DFT results

When orthorhombic Ba2TiSnO6 (space group Amm2) is calculated with GGA-PBEsol, the shear modulus (Hill average) is 88.23 GPa, the Young's modulus (Hill average) is 217.7 GPa, the Poisson's ratio (Hill average) is 0.234, the longitudinal speed of sound in a polycrystal is 6.184 km/s and the transverse speed of sound in a polycrystal is 3.646 km/s. When trigonal In3Ga3Sb4As2 (space group P3m1) is calculated with GGA-PBEsol, the shear modulus (Hill average) is 26.01 GPa, the Young's modulus (Hill average) is 66.42 GPa, the elastic constant C11 is 85.69 GPa, the elastic constant C12 is 33.41 GPa, the elastic constant C13 is 25.54 GPa and the elastic constant C33 is 106.4 GPa.